DFT results

Formula	Symmetry	Functional	Remark	Calculated bandgap energy [eV]
thallium antimony ditelluride	R-3m	WC	doubtful: the gap is so narrow that the bands may be crossed or inverted	0.11